Compound; Symmetry; Case; Theory; Result
Ta2NbCN2; P3m1; Zr substituting for Nb, 1 in 4; hybrid DFT (HSE06); D(E) averaged from about 0.4 eV below to about 0.4 eV above EF 0.343 states/eV per atom
tavorite-type LiCoSO4F; -; substitutional manganese impurity at the cobalt site (Mn_Co) (site 1 of 2), 1 in 4; r²SCAN+rVV10; "total spin magnetic moment of the cell 14 Bohr magnetons; maximum atom-resolved spin moment 4.351 Bohr magnetons"
KCNS; -; film, in (010) orientation,, about 13 Å thick; HSE06@PBE; calculated band gap 5.3 eV
zirconium nickel silicide (ZrNi2Si2); I4/mmm; substitutional zinc impurity at the nickel site (Zn_Ni), 1 in 10; DFT (r2SCAN); D(E) averaged from about 0.4 eV below to about 0.4 eV above EF 0.481 states/eV per atom